Calculated properties

Q: What does PBE give for hexagonal C2SiTi in P63mc, #186?
A: The relative energy vs. the P3m1 ordering with 25% heteroatomic pairs is 53.21 meV atom⁻¹.

Q: What does PBE give for tetragonal Al5Co4Ni in P4/m, #83 (-2.4% biaxial strain in the (001) plane)?
A: The magnetic moment per atom is 0.10 μB per atom.